r²SCAN predicts that Rh substituting for Mo in 2H-MoSe2 (P63/mmc) (1 in 8) has a net spin moment of the cell of 3 μB and a largest spin moment on one atom of 0.839 μB.
HSE06 gives the point defect N_C in Ge5Si2C (Cmm2) (1 of 4 replaced) a density of states within about 0.4 eV of the Fermi level of 0.091 states/eV per atom.
r²SCAN gives the (010) surface of Ca2NiC2 (P-3m1) (8.9 Å film) a density of states within about 0.2 eV of the Fermi level of 0.465 states/eV per atom.
SCAN gives Ba2Y2AgAuTe6 (Amm2) (remark: doubtful: it includes the strain energy of another functional's geometry) a formation energy of -1.4 eV per atom.